First-principles data

rhombohedral TaAl<sub>2</sub>KO<sub>6</sub> (space group #148) was studied in MACE-MPA-0 (machine-learned potential), where its lowest optical phonon frequency at Γ (imaginary shown as negative) equals -144.3 cm⁻¹.
rhombohedral Nb<sub>6</sub>C<sub>3</sub>N (space group #146) was studied in PET-MAD-S 1.6 (machine-learned potential), where its lowest optical phonon frequency at Γ (imaginary shown as negative) equals 160.7 cm⁻¹.
Within r2SCAN meta-GGA, cubic Pt<sub>3</sub>Rh (space group #221) (+2.4% biaxial strain parallel to (001)) is found to have a lowest optical phonon frequency at Γ (imaginary shown as negative) of 108.7 cm⁻¹.
cubic Mo<sub>2</sub>Ta (space group #227) was studied in HSE06 hybrid DFT, where its lowest optical phonon frequency at Γ (imaginary shown as negative) equals 111.8 cm⁻¹.
Within r2SCAN+D3(BJ), orthorhombic C<sub>2</sub>H<sub>2</sub>N<sub>2</sub>S<sub>2</sub> (space group #61) (under an applied pressure of 3 GPa) is found to have a lowest optical phonon frequency at Γ (imaginary shown as negative) of 43.81 cm⁻¹.
Within MACE-MPA-0 (machine-learned potential), RbK4AgAs2 (space group R-3m) is found to have a lowest optical phonon frequency at Γ (imaginary shown as negative) of 43.67 cm⁻¹.
Ta2PdPtGe2 (space group Pmc21) was studied in MACE-MPA-0 (machine-learned potential), where its lowest optical phonon frequency at Γ (imaginary shown as negative) equals 55.75 cm⁻¹.
tetragonal ordered Sr<sub>2.5</sub>Ca<sub>0.5</sub>Li<sub>2</sub> (space group #123) was studied in PET-OMat-S (machine-learned potential), where its lowest optical phonon frequency at Γ (imaginary shown as negative) equals 28.58 cm⁻¹.
monoclinic ordered PbCdS<sub>0.5</sub>Se<sub>1.5</sub> (space group #8) was studied in MACE-MPA-0 (machine-learned potential), where its lowest optical phonon frequency at Γ (imaginary shown as negative) equals 40.36 cm⁻¹.
Within rVV10, VSn4S6Se4 (space group P3m1) is found to have a lowest optical phonon frequency at Γ (imaginary shown as negative) of -109.5 cm⁻¹.
Within rVV10, orthorhombic carbon disulfide (space group #62) (under an applied pressure of 2 GPa) is found to have a lowest optical phonon frequency at Γ (imaginary shown as negative) of 35.72 cm⁻¹.
trigonal TlAg<sub>2</sub>KSe<sub>2</sub> (space group #164) was studied in r2SCAN meta-GGA, where its lowest optical phonon frequency at Γ (imaginary shown as negative) equals 42.49 cm⁻¹.